According to r2SCAN+rVV10, one triplet O2 molecule in densified SiO₂ glass (diffusion bottleneck in a single cell, Si10O10 ring, centred 1.98 Å from the closest atom of the pristine glass, closest O···O contact 2.37 Å) (remark: not checked against measurements; the glass is a bond-switching model; the search can miss sites where the gas takes an electron or reacts) has a barrier to permeation (highest point of the easiest path through the glass, relative to the free gas) of 1.56 eV, a barrier to diffusion (highest point of the easiest path through the glass, relative to the lowest site) of 1.71 eV and a zero-point correction to the barrier to permeation of 0.06 eV.